DFT (r2SCAN) gives Ge3SSeTe (Cm) a theoretical band gap of 0.57 eV.
HSE12+SOC gives Au₂Mg₂Sr₂SiGe₃ (C2) a theoretical band gap of 0.00 eV.
AM05 predicts that Pd₄Nb (I4/m) (-1.5% (001) biaxial strain) has a theoretical band gap of 0.00 eV.
DFT-PBEsol predicts that LaAg4In (Cmmm) has a theoretical band gap of 0.00 eV.
WC predicts that L12 Pt₃Hf (Pm3̄m) has a theoretical band gap of 0.00 eV.
HISS gives KO (C2/m) a theoretical band gap of 4.50 eV.
hybrid DFT (HSE06) predicts that BaSrTiS4 (P21/m) has a theoretical band gap of 3.20 eV.
LC-ωPBE predicts that HgPtNbLi (F4̄3m) has a theoretical band gap of 5.14 eV.
HISS gives CoSiSO₂ (Pmc2₁) (pressure: 4 GPa) a theoretical band gap of 3.72 eV.
GAM gives Sn₂Pd₅La (I4/mmm) a theoretical band gap of 0.00 eV.
HSE12s predicts that SnInTlZnP₄ (I4̄) has a theoretical band gap of 1.16 eV.
SG4 predicts that AlGa₃P₂Sb₂ (R3m) has a theoretical band gap of 0.00 eV.
M05-2X predicts that Al₂GaBP₄ (R3m) (biaxially strained by +2.4% in the (0001) plane, cell otherwise fixed) has a theoretical band gap of 3.78 eV.
hybrid DFT (HSE06) predicts that ZnCaLiF₆ (P312) (in the unit cell of LiSrZnF₆) (remark: doubtful: a missing or small moment may come from starting with too little spin, or none) has a theoretical band gap of 0.00 eV.
DFT (r2SCAN) predicts that SnCuAuPd (P1̄) has a theoretical band gap of 0.00 eV.
evGW0@r2SCAN predicts that GeSi₇ (Pmm2) has a theoretical band gap of 1.14 eV.